Crystal & Space group & Method & Result \\
\hline
Co2AlGe2 & P-3m1 & OFR2 & volume 13.2 Å³ per atom \\
Ag1 Cs1 Rb1 Sb1 & No. 11 & r2SCAN+rVV10 & calculated smallest direct gap 1.346 eV \\